Relaxed structures from a DFT study of these cases:
- W on Zn's site with added H near the interface of amorphous Al2O3 on amorphous InGaZn4O7
- W on Zn's site near the interface of amorphous Al2O3 on amorphous InGaZn4O7

They can include metastable forms and reference structures, such as a clean host or a free molecule. Learned potentials proposed many of the starting structures, and made any amorphous part.

A periodic cell (Al52Ga11In11O155WZn43, charge +4), relaxed in r2SCAN:
273
Lattice="11 0 0 0 11 0 0 0 25.5228" pbc="T T T"
O 2.144 0.256 0.087
Zn 0.506 1.285 0.062
Al 3.56 1.307 0.101
Zn 3.557 4.298 0.07
Zn 2.471 6.75 0.058
O 5.497 3.856 0.189
O 8.521 7.721 0.22
Al 10.645 4.561 0.346
Zn 10.518 7.867 0.437
Zn 5.072 8.635 0.373
Ga 6.624 0.496 0.475
In 7.497 5.812 0.63
O 6.97 9.725 0.613
O 3.182 8.725 0.745
Zn 8.585 2.37 1.358
O 2.966 5.565 1.446
O 5.973 7.184 1.468
O 10.396 1.579 1.783
O 3.822 1.895 1.786
O 6.786 1.398 2.095
O 7.716 4.001 2.096
In 7.695 8.442 2.134
O 10.787 4.439 2.166
O 0.723 7.607 2.212
In 5.652 3.199 2.268
Zn 4.427 6.474 2.369
Zn 1.274 5.736 2.465
Zn 2.298 8.774 2.484
Zn 10.636 10.877 2.589
O 8.655 6.657 2.73
O 9.47 9.421 2.96
O 1.63 10.589 2.979
Ga 2.984 0.882 3.072
Zn 0.261 2.741 3.156
O 4.858 4.85 3.359
Zn 10.331 7.655 3.584
O 3.714 7.851 3.646
Zn 6.318 0.516 3.724
In 8.913 4.807 3.656
O 6.875 9.552 3.708
O 4.367 10.913 3.855
O 2.032 2.225 4.111
O 1.882 5.382 4.404
Zn 5.167 8.928 4.378
O 5.263 2.465 4.521
Ga 8.648 10.065 4.58
O 10.334 0.252 4.748
In 3.408 3.838 4.685
O 10.197 3.33 4.788
Zn 0.965 10.247 4.845
Zn 5.73 5.793 4.852
Zn 2.463 7.189 4.965
O 0.863 8.345 5.006
O 9.911 6.252 5.113
O 7.69 0.544 5.201
O 7.519 4.977 5.316
Zn 4.456 0.741 5.583
O 6.393 7.446 5.565
O 8.983 8.673 5.73
Zn 9.413 1.673 5.827
In 0.366 4.838 5.802
Ga 8.173 6.87 5.9
O 2.43 0.08 6.102
O 4.597 4.763 6.109
Zn 1.272 1.748 6.152
In 6.374 3.288 6.231
O 4.539 9.585 6.248
O 1.876 3.544 6.656
In 10.687 7.996 6.741
O 2.919 7.734 6.888
Zn 7.118 0.35 7.113
O 5.353 1.412 7.092
O 8.052 2.192 7.211
W 2.898 9.566 7.193
Zn 5.898 8.369 7.259
O 10.851 1.505 7.477
O 0.534 6.191 7.456
O 1.031 9.479 7.637
O 8.76 7.022 7.739
Zn 4.69 5.268 7.97
O 6.959 9.746 8.114
O 6.258 4.142 8.194
Zn 2.215 6.613 8.373
Ga 2.036 3.613 8.541
O 5.61 6.9 8.479
Zn 9.914 2.828 8.607
Zn 0.323 0.068 8.75
Zn 4.358 1.397 8.7
O 3.576 10.176 8.711
Zn 7.365 5.732 8.831
Zn 7.161 2.647 8.97
Zn 10.23 5.726 8.988
O 3.125 5.025 9.095
O 2.686 2.05 9.198
O 8.799 4.432 9.267
In 8.341 8.703 9.3
O 0.435 3.991 9.359
O 9.717 10.253 9.61
O 2.394 7.683 9.895
O 5.851 1.46 9.989
O 8.741 2.088 10.108
O 10.451 7.192 10.219
O 7.571 7.108 10.376
Zn 5.57 7.28 10.38
O 1.293 10.983 10.456
Ga 8.723 0.398 10.766
In 2.834 9.514 10.823
Zn 5.65 10.527 10.76
Ga 1.06 7.238 11.091
O 7.451 10.136 11.139
Ga 8.53 3.716 11.165
Zn 3.486 5.185 11.195
O 4.794 8.82 11.221
In 2.292 1.704 11.332
O 6.704 3.986 11.278
Ga 5.515 2.588 11.427
Zn 0.473 4.38 11.359
Zn 10.845 9.998 11.542
O 3.926 0.23 11.577
O 3.846 3.309 11.621
Zn 8.984 6.955 11.742
O 9.68 4.999 11.822
O 4.998 6.159 11.921
O 1.729 5.755 12.023
O 0.584 2.636 12.097
O 1.237 8.767 12.101
O 9.695 0.354 12.305
O 9.49 8.631 12.636
Zn 6.504 5.313 12.791
O 8.42 2.65 12.865
Zn 4.811 7.808 13.023
O 5.665 1.64 13.129
Zn 7.948 9.701 13.07
Ga 10.136 1.985 13.179
Al 4.202 0.511 13.321
O 2.897 1.603 13.521
O 8.036 6.254 13.583
Zn 9.719 5.316 13.818
Zn 0.015 8.517 13.797
Zn 4.207 3.271 13.884
O 3.072 7.526 13.887
Al 2.065 6.068 14.096
O 6.391 8.389 14.057
Ga 7.114 2.437 14.16
Zn 1.463 2.707 14.23
O 2.634 4.385 14.221
O 6.166 4.066 14.34
O 0.289 6.615 14.289
O 4.241 10.033 14.3
O 10.447 3.698 14.426
O 0.153 1.231 14.451
O 7.224 10.702 14.566
O 1.251 9.628 14.812
Al 7.617 7.376 14.936
Al 2.88 8.941 14.938
Al 5.816 9.783 15.25
Al 0.343 10.963 15.57
O 7.799 1.901 15.774
O 9.114 7.804 15.784
O 4.206 2.845 15.85
O 9.688 10.385 15.95
Al 8.128 0.188 15.996
Al 6.047 4.894 15.992
O 4.382 5.45 16.036
O 1.939 6.01 16.045
Al 2.985 4.242 16.144
O 6.753 6.491 16.144
Al 0.28 6.668 16.133
Al 10.696 3.719 16.154
O 1.42 3.189 16.272
O 5.306 0.118 16.538
O 3.232 8.457 16.568
O 10.175 5.393 16.652
O 6.488 8.945 16.682
O 7.45 4.207 16.937
Al 9.741 8.93 16.976
O 0.883 0.474 17.078
Al 4.734 1.716 17.065
O 0.364 8.188 17.071
O 9.788 2.837 17.301
Al 3.475 6.334 17.397
Al 7.903 2.525 17.545
Al 1.562 1.94 17.581
Al 8.637 5.337 17.618
O 7.713 0.093 17.739
Al 6.402 7.465 17.77
Al 1.981 8.633 17.82
O 3.067 4.58 17.935
O 3.232 1.494 17.984
Al 6.081 10.249 17.978
O 6.051 2.425 18.094
O 5.009 6.511 18.387
O 7.77 6.584 18.523
O 2.413 7.136 18.596
O 9.437 9.421 18.662
O 2.229 9.993 18.869
O 1.031 2.892 18.96
O 5.913 8.802 19.041
O 8.691 1.921 19.165
Al 10.143 3.041 19.168
O 9.162 4.57 19.165
Al 8.911 0.147 19.261
O 5.095 0.15 19.316
Al 3.32 0.314 19.289
Al 2.46 4.115 19.505
Al 5.681 3.084 19.687
O 6.411 4.675 20.041
O 3.894 3.061 20.142
O 1.099 5.257 20.061
Al 5.148 5.917 20.052
O 0.687 8.373 20.147
Al 9.957 8.494 20.068
Al 8.116 5.615 20.175
O 10.645 0.238 20.268
Al 1.98 6.924 20.311
Al 1.157 10.108 20.422
O 9.256 6.997 20.476
O 3.535 5.553 20.636
Al 4.997 8.63 20.558
O 7.729 10.763 20.572
O 2.411 0.401 20.811
Al 6.088 0.326 20.86
O 10.495 3.009 21.002
O 3.264 8.315 20.965
O 5.908 2.058 21.125
O 5.809 7.141 21.181
Al 0.517 4.369 21.441
Al 10.721 1.397 21.695
O 9.498 9.169 21.672
O 5.26 9.971 21.657
Al 4.284 2.59 21.856
O 8.312 5.539 22.048
O 2.114 3.773 22.092
O 1.778 6.603 22.139
Al 8.973 7.288 22.201
Al 8.367 10.457 22.246
O 0.924 10.035 22.376
O 9.208 1.094 22.544
Al 3.245 5.319 22.5
Al 2.33 0.288 22.589
Al 2.907 8.068 22.719
O 3.949 1.122 22.787
O 4.67 4.055 22.834
O 6.795 0.311 23.024
O 1.039 1.568 23
O 10.736 4.829 22.99
O 7.582 7.92 23.027
Al 5.92 7.215 23.076
O 4.15 6.836 23.18
Al 8.915 4.567 23.346
O 10.358 7.48 23.324
O 7.516 3.366 23.416
Al 10.571 9.297 23.382
Al 5.031 10.559 23.389
Al 7.87 1.648 23.543
O 3.222 9.833 23.511
Al 0.731 6.351 23.645
Al 1.619 3.235 23.783
O 8.922 9.928 23.926
Al 6.002 4.198 23.996
O 2.291 5.099 24.14
O 5.726 8.869 24.11
O 6.457 5.871 24.231
O 1.853 7.87 24.191
Al 7.667 8.865 24.571
O 2.97 2.681 24.792
Al 2.078 9.529 25.016
O 4.995 0.397 25.137
O 0.358 3.151 25.105
O 0.25 9.539 25.124
O 9.026 4.712 25.151
O 8.004 1.468 25.28
O 0.346 6.122 25.468

A periodic cell (Al52Ga11In11O155WZn43), relaxed in r2SCAN:
273
Lattice="11 0 0 0 11 0 0 0 25.5228" pbc="T T T"
Zn 0.507 1.322 0.138
Al 3.553 1.312 0.057
Zn 3.522 4.31 0.115
O 5.457 3.838 0.162
Zn 2.345 6.794 0.163
O 8.528 7.718 0.178
Al 10.623 4.569 0.335
Zn 5.021 8.611 0.342
Ga 6.595 0.455 0.473
Zn 10.48 7.878 0.568
O 6.959 9.691 0.565
In 7.464 5.771 0.668
O 3.127 8.755 0.746
Zn 8.575 2.244 1.386
O 5.864 7.192 1.395
O 2.907 5.565 1.461
O 3.816 1.851 1.736
O 10.387 1.516 1.766
O 7.687 3.867 2.01
O 6.783 1.316 2.083
O 10.777 4.409 2.127
In 7.655 8.382 2.111
In 5.643 3.146 2.29
O 0.687 7.59 2.27
Zn 4.391 6.465 2.407
O 8.355 6.461 2.541
Zn 2.298 8.757 2.535
Zn 1.23 5.707 2.567
Zn 10.633 10.829 2.641
O 9.456 9.338 2.86
O 1.626 10.562 2.978
Ga 2.989 0.863 3.065
Zn 0.263 2.704 3.165
O 4.815 4.816 3.337
In 8.888 4.693 3.551
O 6.864 9.544 3.647
O 3.681 7.845 3.681
Zn 6.329 0.52 3.77
Zn 10.417 7.757 3.804
O 4.379 10.881 3.801
O 2.026 2.197 4.078
O 1.867 5.428 4.446
Zn 5.176 8.913 4.404
O 5.382 2.412 4.46
Ga 8.612 9.974 4.532
O 10.281 0.119 4.719
O 10.151 3.24 4.746
In 3.357 3.84 4.697
Zn 5.688 5.773 4.827
O 9.889 6.108 4.845
Zn 1.034 10.308 4.916
Zn 2.435 7.221 5.064
O 7.47 4.905 5.195
O 0.856 8.403 5.172
O 7.691 0.423 5.282
O 9.014 8.437 5.443
Zn 4.45 0.785 5.529
O 6.373 7.423 5.533
Ga 8.184 6.712 5.746
Zn 9.426 1.613 5.8
In 0.288 4.84 5.794
O 2.573 0.113 6.08
O 4.609 4.718 6.107
Zn 1.332 1.746 6.207
In 6.41 3.271 6.217
O 4.706 9.648 6.262
O 1.864 3.581 6.638
O 3.024 7.804 6.944
In 10.63 8.272 6.964
O 5.398 1.424 7.051
Zn 7.084 0.312 7.155
O 8.086 2.175 7.253
Zn 5.95 8.308 7.261
W 3.067 9.63 7.268
O 10.831 1.513 7.447
O 0.518 6.259 7.411
O 8.571 6.62 7.55
O 1.292 9.735 7.743
Zn 4.648 5.243 7.961
O 6.197 4.078 8.219
O 6.896 9.762 8.345
Zn 2.163 6.694 8.368
Zn 9.812 2.838 8.542
Ga 1.991 3.694 8.5
O 5.572 6.871 8.493
Zn 4.356 1.452 8.617
Zn 7.312 5.696 8.732
Zn 0.231 0.117 8.755
O 3.824 10.251 8.775
Zn 10.195 5.717 8.859
In 8.729 8.637 8.919
Zn 7.121 2.593 8.99
O 2.702 2.134 9.117
O 3.081 5.082 9.127
O 8.759 4.456 9.323
O 0.401 3.96 9.379
O 9.691 10.359 9.803
O 2.489 7.753 9.902
O 5.789 1.397 9.955
O 8.722 2.107 10.146
O 10.579 7.055 10.249
O 7.698 7.327 10.249
Zn 5.986 10.285 10.166
O 1.325 0.02 10.383
Zn 5.706 7.362 10.354
In 2.92 9.618 10.81
Ga 8.725 0.48 10.971
Ga 8.516 3.741 11.142
Ga 1.176 7.262 11.089
In 2.267 1.762 11.157
Zn 3.564 5.148 11.176
O 4.899 8.94 11.172
O 6.675 3.902 11.336
Zn 0.471 4.442 11.321
Ga 5.516 2.447 11.453
Zn 10.882 10.038 11.471
O 7.294 10.549 11.512
Zn 9.046 7.024 11.629
O 3.862 3.257 11.689
O 3.679 0.343 11.799
O 9.678 5.005 11.832
O 5.051 6.216 11.867
O 1.8 5.771 12.064
O 1.273 8.815 12.076
O 0.787 2.747 12.223
O 9.915 0.469 12.355
O 9.487 8.671 12.632
Zn 6.521 5.322 12.754
O 8.501 2.684 12.903
Zn 4.814 7.874 12.951
Zn 7.859 9.602 13.087
O 5.736 1.62 13.178
Ga 10.245 2.086 13.23
Al 4.233 0.545 13.442
O 8.034 6.275 13.575
Zn 0.057 8.598 13.722
Zn 9.719 5.366 13.775
O 3.086 7.551 13.867
Zn 4.329 3.313 13.959
Al 2.069 6.091 14.03
Ga 7.169 2.471 14.145
O 6.375 8.338 14.099
O 3.235 1.676 14.225
Zn 1.632 2.725 14.201
O 0.286 6.689 14.249
O 6.209 4.107 14.317
O 2.751 4.448 14.26
O 4.276 9.989 14.329
O 10.513 3.788 14.413
O 0.252 1.344 14.534
O 7.255 10.625 14.644
O 1.287 9.664 14.825
Al 2.902 8.938 14.94
Al 7.593 7.316 14.961
Al 5.824 9.761 15.268
Al 0.406 0.018 15.582
O 7.828 1.902 15.782
O 9.054 7.852 15.822
Al 8.165 0.197 15.999
Al 5.916 4.784 16.044
O 4.376 5.697 16.021
O 1.886 6.038 16.017
O 9.75 10.438 15.965
O 4.602 3.24 16.121
Al 10.767 3.787 16.128
Al 0.244 6.712 16.079
Al 3.015 4.418 16.157
O 6.853 6.376 16.23
O 1.508 3.273 16.277
O 5.332 0.165 16.55
O 10.132 5.442 16.613
O 3.204 8.44 16.59
O 6.353 8.893 16.714
O 7.406 4.159 16.966
Al 9.744 8.972 16.964
O 0.934 0.516 17.104
Al 4.839 1.788 17.094
O 0.353 8.215 17.054
O 9.863 2.869 17.254
Al 3.492 6.49 17.397
Al 1.618 2.002 17.545
Al 7.963 2.549 17.541
Al 8.54 5.392 17.529
O 7.736 0.007 17.729
Al 6.405 7.462 17.807
Al 1.94 8.672 17.827
O 3.29 1.543 17.939
O 3.088 4.711 17.944
Al 6.071 10.25 17.987
O 6.161 2.343 18.198
O 5.001 6.569 18.441
O 7.764 6.603 18.577
O 2.397 7.196 18.614
O 9.471 9.417 18.665
O 1.087 2.931 18.942
O 2.227 10.032 18.863
O 8.778 1.897 19.097
Al 10.189 3.073 19.109
O 9.142 4.566 19.083
O 5.968 8.825 19.09
Al 8.927 0.132 19.245
O 5.079 0.145 19.329
Al 3.317 0.359 19.268
Al 2.492 4.179 19.495
Al 5.713 3.083 19.717
O 6.419 4.68 20.042
O 1.099 5.288 20.047
O 3.912 3.076 20.117
Al 8.155 5.606 20.147
Al 5.155 5.917 20.076
Al 9.976 8.481 20.062
O 0.704 8.406 20.15
O 10.65 0.248 20.267
Al 1.983 6.951 20.321
Al 1.155 10.138 20.427
O 9.337 6.957 20.467
O 3.533 5.555 20.633
Al 5.004 8.628 20.564
O 7.731 10.798 20.551
O 2.414 0.419 20.806
Al 6.085 0.33 20.879
O 10.501 3.033 20.948
O 3.271 8.313 20.967
O 5.894 2.061 21.151
O 5.809 7.142 21.193
Al 0.522 4.385 21.422
O 9.467 9.163 21.63
Al 10.709 1.428 21.673
O 5.248 9.972 21.651
Al 4.251 2.602 21.851
O 8.306 5.538 22.014
O 2.122 3.778 22.062
O 1.779 6.61 22.13
Al 8.977 7.288 22.179
Al 8.374 10.468 22.224
O 0.9 10.056 22.381
O 9.194 1.119 22.517
Al 3.236 5.321 22.512
Al 2.309 0.304 22.598
Al 2.92 8.059 22.729
O 3.93 1.129 22.776
O 4.662 4.064 22.811
O 1.029 1.605 22.944
O 6.79 0.307 22.973
O 10.725 4.832 22.958
O 7.586 7.913 23.013
Al 5.923 7.205 23.085
O 4.153 6.819 23.166
Al 8.891 4.582 23.339
O 10.371 7.483 23.272
O 7.497 3.367 23.392
Al 10.571 9.285 23.408
Al 5.018 10.537 23.381
Al 7.848 1.65 23.53
O 3.211 9.821 23.482
Al 0.73 6.355 23.648
Al 1.605 3.256 23.773
O 8.922 9.932 23.891
Al 5.979 4.192 24.002
O 2.252 5.098 24.119
O 5.702 8.856 24.074
O 6.467 5.856 24.208
O 1.861 7.858 24.184
Al 7.68 8.852 24.565
O 2.968 2.704 24.764
Al 2.051 9.528 25.006
O 4.979 0.379 25.091
O 0.344 3.163 25.078
O 9.02 4.733 25.113
O 0.236 9.497 25.127
O 7.962 1.434 25.249
O 2.12 0.281 25.482
O 0.315 6.144 25.453

A periodic cell (Al52Ga11In11O155WZn43, charge +3, net moment 1 μB), relaxed in r2SCAN:
273
Lattice="11 0 0 0 11 0 0 0 25.5228" pbc="T T T"
O 2.138 0.26 0.053
Zn 0.505 1.292 0.092
Al 3.558 1.308 0.091
Zn 3.548 4.301 0.07
Zn 2.425 6.761 0.096
O 5.481 3.838 0.18
O 8.525 7.731 0.208
Al 10.647 4.558 0.341
Zn 10.513 7.864 0.45
Zn 5.066 8.623 0.372
Ga 6.614 0.494 0.479
O 6.97 9.724 0.606
In 7.518 5.815 0.654
O 3.174 8.733 0.744
Zn 8.576 2.353 1.369
O 2.964 5.562 1.448
O 5.966 7.189 1.463
O 10.386 1.562 1.776
O 3.819 1.883 1.774
O 6.782 1.39 2.095
O 7.703 3.989 2.083
In 7.691 8.44 2.135
O 10.795 4.429 2.15
O 0.732 7.591 2.195
In 5.643 3.196 2.272
Zn 4.428 6.472 2.379
Zn 1.279 5.714 2.494
Zn 2.299 8.773 2.496
Zn 10.628 10.868 2.611
O 8.638 6.619 2.662
O 9.473 9.388 2.97
O 1.629 10.588 2.969
Ga 2.983 0.883 3.074
Zn 0.257 2.737 3.155
O 4.855 4.85 3.365
Zn 10.347 7.638 3.574
O 3.715 7.854 3.647
Zn 6.318 0.53 3.741
In 8.896 4.796 3.654
O 6.881 9.557 3.706
O 4.368 10.912 3.853
O 2.024 2.219 4.107
O 1.874 5.387 4.417
Zn 5.169 8.935 4.382
O 5.279 2.46 4.514
Ga 8.648 10.056 4.591
O 10.322 0.235 4.736
In 3.401 3.837 4.702
O 10.172 3.328 4.768
Zn 5.727 5.799 4.858
Zn 0.981 10.268 4.852
Zn 2.465 7.189 4.974
O 0.871 8.36 4.994
O 9.897 6.281 5.085
O 7.691 0.542 5.212
O 7.518 4.986 5.322
Zn 4.446 0.757 5.581
O 6.39 7.458 5.565
Zn 9.414 1.677 5.812
In 0.344 4.833 5.811
O 8.963 8.695 5.784
Ga 8.171 6.874 5.909
O 2.446 0.083 6.102
O 4.608 4.761 6.115
Zn 1.282 1.756 6.157
In 6.386 3.29 6.231
O 4.553 9.596 6.253
O 1.898 3.548 6.661
In 10.7 8.021 6.731
O 2.931 7.741 6.894
Zn 7.118 0.344 7.117
O 5.361 1.415 7.093
O 8.066 2.194 7.223
W 2.915 9.572 7.204
Zn 5.897 8.371 7.264
O 10.854 1.505 7.473
O 0.528 6.215 7.456
O 1.051 9.499 7.644
O 8.737 6.996 7.751
Zn 4.686 5.261 7.973
O 6.941 9.753 8.146
O 6.255 4.135 8.207
Zn 2.213 6.614 8.37
Ga 2.034 3.616 8.543
O 5.6 6.899 8.484
Zn 9.892 2.841 8.575
Zn 0.32 0.078 8.746
Zn 4.352 1.396 8.689
O 3.596 10.185 8.723
Zn 7.358 5.729 8.826
Zn 7.153 2.63 8.968
Zn 10.224 5.733 8.967
O 3.123 5.03 9.111
O 2.696 2.065 9.221
O 8.796 4.438 9.283
In 8.352 8.688 9.277
O 0.432 3.994 9.362
O 9.721 10.243 9.624
O 2.399 7.679 9.902
O 5.843 1.457 9.993
O 8.74 2.087 10.109
O 10.452 7.183 10.229
O 7.568 7.114 10.385
Zn 5.571 7.283 10.38
O 1.292 10.985 10.457
Zn 5.65 10.522 10.736
Ga 8.72 0.397 10.766
In 2.833 9.518 10.816
Ga 1.063 7.233 11.092
Ga 8.532 3.72 11.155
Zn 3.488 5.185 11.185
O 4.792 8.823 11.225
O 7.445 10.149 11.16
In 2.293 1.704 11.335
O 6.705 3.981 11.293
Zn 0.468 4.382 11.346
Ga 5.516 2.584 11.429
Zn 10.838 9.986 11.52
O 3.924 0.23 11.582
O 3.854 3.314 11.652
Zn 8.986 6.957 11.737
O 9.68 4.997 11.832
O 4.996 6.161 11.926
O 1.731 5.755 12.04
O 0.596 2.646 12.117
O 1.236 8.766 12.1
O 9.705 0.352 12.301
O 9.487 8.628 12.648
Zn 6.506 5.315 12.788
O 8.425 2.65 12.871
Zn 4.809 7.811 13.017
O 5.665 1.637 13.139
Zn 7.945 9.703 13.067
Ga 10.137 1.98 13.172
Al 4.202 0.51 13.321
O 2.894 1.596 13.534
O 8.033 6.254 13.591
Zn 9.719 5.321 13.815
Zn 0.025 8.524 13.788
Zn 4.204 3.27 13.875
O 3.072 7.528 13.89
Al 2.062 6.068 14.081
O 6.385 8.389 14.063
Ga 7.117 2.439 14.159
Zn 1.457 2.717 14.218
O 2.636 4.388 14.229
O 6.17 4.067 14.343
O 0.291 6.623 14.295
O 4.242 10.034 14.305
O 10.453 3.712 14.432
O 0.142 1.244 14.465
O 7.227 10.697 14.573
O 1.255 9.635 14.814
Al 7.614 7.378 14.937
Al 2.881 8.943 14.938
Al 5.816 9.783 15.251
Al 0.345 10.968 15.571
O 7.799 1.901 15.778
O 4.21 2.847 15.849
O 9.104 7.805 15.796
Al 8.131 0.189 15.998
Al 6.049 4.894 15.989
O 4.386 5.45 16.04
O 1.945 6.011 16.049
O 9.692 10.387 15.954
Al 2.987 4.242 16.14
O 6.753 6.492 16.148
Al 0.289 6.669 16.135
Al 10.702 3.725 16.155
O 1.424 3.19 16.275
O 5.307 0.119 16.542
O 3.233 8.461 16.568
O 10.183 5.399 16.662
O 6.478 8.944 16.686
O 7.454 4.211 16.936
Al 9.743 8.931 16.976
O 0.886 0.476 17.081
Al 4.737 1.718 17.062
O 0.367 8.191 17.07
O 9.792 2.842 17.3
Al 3.474 6.332 17.395
Al 7.906 2.532 17.541
Al 1.566 1.943 17.581
Al 8.639 5.343 17.617
O 7.714 0.084 17.74
Al 6.4 7.465 17.77
Al 1.983 8.634 17.819
O 3.07 4.577 17.936
O 3.236 1.493 17.984
Al 6.081 10.249 17.981
O 6.055 2.427 18.091
O 5.007 6.513 18.389
O 7.768 6.585 18.526
O 2.413 7.136 18.594
O 9.44 9.419 18.661
O 2.232 9.993 18.868
O 1.034 2.891 18.961
O 5.916 8.802 19.044
O 8.692 1.92 19.157
Al 10.144 3.042 19.164
O 9.159 4.57 19.164
Al 8.911 0.146 19.258
O 5.099 0.152 19.32
Al 3.324 0.313 19.29
Al 2.464 4.117 19.509
Al 5.683 3.08 19.685
O 6.411 4.672 20.035
O 3.898 3.056 20.141
O 1.097 5.26 20.054
Al 5.149 5.913 20.051
O 0.69 8.375 20.144
Al 9.96 8.492 20.066
Al 8.114 5.616 20.175
O 10.645 0.24 20.263
Al 1.982 6.924 20.309
Al 1.156 10.11 20.421
O 9.262 6.993 20.472
O 3.535 5.547 20.63
Al 5.001 8.623 20.559
O 7.73 10.763 20.567
O 2.413 0.398 20.808
Al 6.091 0.325 20.872
O 10.492 3.011 20.995
O 3.268 8.309 20.961
O 5.914 2.059 21.123
O 5.815 7.134 21.177
Al 0.515 4.371 21.435
Al 10.72 1.399 21.691
O 9.496 9.17 21.664
O 5.26 9.964 21.656
Al 4.29 2.59 21.857
O 8.306 5.541 22.044
O 2.114 3.774 22.079
O 1.781 6.603 22.133
Al 8.974 7.289 22.197
Al 8.371 10.458 22.241
O 0.919 10.038 22.372
O 9.206 1.097 22.538
Al 3.246 5.315 22.5
Al 2.329 0.289 22.589
Al 2.914 8.061 22.719
O 3.952 1.118 22.777
O 4.673 4.056 22.829
O 6.793 0.312 23.006
O 1.042 1.574 22.979
O 10.731 4.832 22.978
O 7.583 7.922 23.022
Al 5.926 7.207 23.081
O 4.157 6.828 23.169
Al 8.91 4.571 23.345
O 10.364 7.479 23.309
O 7.513 3.367 23.411
Al 10.572 9.294 23.384
Al 5.029 10.55 23.388
Al 7.867 1.648 23.541
O 3.221 9.827 23.501
Al 0.735 6.349 23.64
Al 1.618 3.233 23.775
O 8.922 9.93 23.917
Al 6 4.198 24.005
O 2.284 5.095 24.13
O 5.723 8.864 24.107
O 6.465 5.869 24.238
O 1.861 7.862 24.188
Al 7.667 8.867 24.57
O 2.972 2.682 24.778
Al 2.075 9.527 25.011
O 4.992 0.392 25.125
O 0.356 3.148 25.091
O 9.03 4.715 25.143
O 0.25 9.526 25.116
O 7.992 1.465 25.275
O 0.341 6.121 25.453
